r2SCAN+rVV10 predicts that a bilayer of ZrSSe (S-Zr-Se from the bottom) on ZrSSe (Se-Zr-S from the bottom) in AcB AcB stacking (sites lettered from the bottom, anions in capitals) (remark: not checked against measurements) has a stacking energy relative to AcB CbA of -20.90 meV per unit cell, a vertical distance between the nearest atomic planes of adjacent layers of 3.008 Å, an interlayer shear frequency ωS in the rigid-layer model of 17.4 cm^-1 and a layer-breathing mode (LBM) frequency for rigid layers of 35.3 cm^-1.